DFT results

Q: What does vdW-DF give for monoclinic TiSnS2Se2 (C2/m, monoclinic) (+1% uniaxial strain along [010])?
A: The volume is 26 Å³ per atom.

Q: What does PBE+D3(BJ) give for orthorhombic tantalum tin sulfide Ta3SnS8 (Imm2, orthorhombic)?
A: The formation energy is -0.9 eV per atom.